Computed values

At the ωB97M-V//ωB97X-D3(BJ) level, the gas-phase formation of Ti(CH3O)Br3 and HBr from TiBr4 and CH3OH by protonolysis shows an Eckart tunnelling factor κ at 100 °C for the highest TS of 1.6, an Eckart tunnelling factor κ at 200 °C for the highest TS of 1.4, an Eckart tunnelling factor κ at 300 °C for the highest TS of 1.2 and an Eckart tunnelling factor κ at 400 °C for the highest TS of 1.2.
According to ωB97M-V//ωB97X-D3(BJ), the gas-phase reaction CoCp(CO)2 + Si(OH)(NH2)3 → Co(OSi(NH2)3)(CO)2 + CpH (second reactant: a molecular model of a silanol on nitride; surface modeled: silicon nitride) (remark: another of the model's groups binds in the highest saddle, which may lie too low) has a κ_Eck (highest-energy TS, triplet channel, 100 °C) of 1.7, a κ_Eck (highest-energy TS, triplet channel, 200 °C) of 1.4, a κ_Eck (highest-energy TS, triplet channel, 300 °C) of 1.3 and a κ_Eck (highest-energy TS, triplet channel, 400 °C) of 1.2.
According to ωB97M-V//ωB97X-D3(BJ), the gas-phase oxidative addition Ru(dmbd)(CO)2 + H2O → RuH(dmbd)(OH)(CO)2 (dmbd: 2,3-dimethylbutadiene) has an Eckart tunnelling factor κ at 100 °C for the highest TS of 2.3, an Eckart tunnelling factor κ at 200 °C for the highest TS of 1.6, an Eckart tunnelling factor κ at 300 °C for the highest TS of 1.4 and an Eckart tunnelling factor κ at 400 °C for the highest TS of 1.3.
According to ωB97M-V//ωB97X-D3(BJ), the gas-phase reaction HfCp2Cl2 + Si(OH)3(Si(OH)3) → Hf(Si(OH)3)Cp2Cl + SiCl(OH)3 (second reactant: a molecular model of an oxygen vacancy, which is an Si-Si bond; surface modeled: silica) (remark: another of the model's groups binds in the highest saddle, which may lie too low) has an Eckart tunnelling factor κ at 100 °C for the highest TS of 1, an Eckart tunnelling factor κ at 200 °C for the highest TS of 1, an Eckart tunnelling factor κ at 300 °C for the highest TS of 1 and an Eckart tunnelling factor κ at 400 °C for the highest TS of 1.
According to ωB97M-V//ωB97X-D3(BJ), the gas-phase silylation Ru(CH3)Cp(CO)2 + SiH4 → Ru(SiH3)Cp(CO)2 + CH4 has an Eckart tunnelling factor κ at 100 °C for the highest TS of 1, an Eckart tunnelling factor κ at 200 °C for the highest TS of 1, an Eckart tunnelling factor κ at 300 °C for the highest TS of 1 and an Eckart tunnelling factor κ at 400 °C for the highest TS of 1.
According to ωB97M-V//ωB97X-D3(BJ), MoO2F2 + SiH4 → Mo(SiH3O)(OH)F2 (addition, gas phase) has an Eckart transmission coefficient at 100 °C for the highest-energy transition state of the singlet path of 4.1, an Eckart transmission coefficient at 200 °C for the highest-energy transition state of the singlet path of 2.2, an Eckart transmission coefficient at 300 °C for the highest-energy transition state of the singlet path of 1.7 and an Eckart transmission coefficient at 400 °C for the highest-energy transition state of the singlet path of 1.4.
According to ωB97M-V//ωB97X-D3(BJ), the gas-phase reaction MoH2Cp2 + Si(NH2)3 → MoHCp2 + SiH(NH2)3 (second reactant: a molecular model of a K centre, which is a threefold Si with an unpaired electron; surface modeled: silicon nitride) has an Eckart tunnelling factor κ at 100 °C for the highest TS of 1, an Eckart tunnelling factor κ at 200 °C for the highest TS of 1, an Eckart tunnelling factor κ at 300 °C for the highest TS of 1 and an Eckart tunnelling factor κ at 400 °C for the highest TS of 1.
At the ωB97M-V//ωB97X-D3(BJ) level, the gas-phase addition MoO2(acac)2 + HCl → MoO(acac)2(OH)Cl (acac: acetylacetonate) shows an Eckart tunnelling factor κ at 100 °C for the highest TS of 1, an Eckart tunnelling factor κ at 200 °C for the highest TS of 1, an Eckart tunnelling factor κ at 300 °C for the highest TS of 1 and an Eckart tunnelling factor κ at 400 °C for the highest TS of 1.
According to ωB97M-V//ωB97X-D3(BJ), the gas-phase reaction Hf(CH3O)3Cp + cyclo[OSiH2OSiH2OSiH2] → Hf(OSiH2OSiH2OSiH2(cyclo[CHCHCHCHCH]))(CH3O)3 (second reactant: a molecular model of a siloxane ring of three Si; surface modeled: silica) has an Eckart tunnelling factor κ at 100 °C for the highest TS of 1, an Eckart tunnelling factor κ at 200 °C for the highest TS of 1, an Eckart tunnelling factor κ at 300 °C for the highest TS of 1 and an Eckart tunnelling factor κ at 400 °C for the highest TS of 1.
According to ωB97M-V//ωB97X-D3(BJ), the oxidative addition reaction Pt(CH3)2(CO)2 + H2 → PtH2(CH3)2(CO)2 in the gas phase has an Eckart tunnelling factor κ at 100 °C for the highest TS of 1.3, an Eckart tunnelling factor κ at 200 °C for the highest TS of 1.2, an Eckart tunnelling factor κ at 300 °C for the highest TS of 1.1 and an Eckart tunnelling factor κ at 400 °C for the highest TS of 1.1.
According to ωB97M-V//ωB97X-D3(BJ), the gas-phase reaction SiCl(CH3)3 + Si(OSiH3)3 → Si(CH3)3 + SiCl(OSiH3)3 (second reactant: a molecular model of an E′ centre, which is a threefold Si with an unpaired electron; surface modeled: silica) has an Eckart tunnelling factor κ at 100 °C for the highest TS of 1, an Eckart tunnelling factor κ at 200 °C for the highest TS of 1, an Eckart tunnelling factor κ at 300 °C for the highest TS of 1 and an Eckart tunnelling factor κ at 400 °C for the highest TS of 1.
At the ωB97M-V//ωB97X-D3(BJ) level, the gas-phase abstraction Co(tmeda)Cl2 + H → Co(tmeda)Cl + HCl (tmeda: tetramethylethylenediamine) shows an Eckart tunnelling factor κ at 100 °C for the highest TS of 1, an Eckart tunnelling factor κ at 200 °C for the highest TS of 1, an Eckart tunnelling factor κ at 300 °C for the highest TS of 1 and an Eckart tunnelling factor κ at 400 °C for the highest TS of 1.